Computed values

crystal & symmetry & method & remark & largest spin moment on one atom [μB] \\
\hline
K2MnF5 (potassium pentafluoromanganate(III)) & #123 & r2SCAN & not the ground state & 3.725 \\